HSEsol run on 4H-ZnS in P63mc, (10-10) surface, 13.3 Å film finished: calculated minimum direct band gap = 2.872 eV [observed: bulk ZnS (4H, P63mc): band gap 3.85 eV]
PBE run on sudburyite (PdSb) in P63/mmc, Pb substituting for Sb, 1 in 16 (remark: doubtful: it includes the strain energy of another functional's geometry) finished: substitution energy = 0.28 eV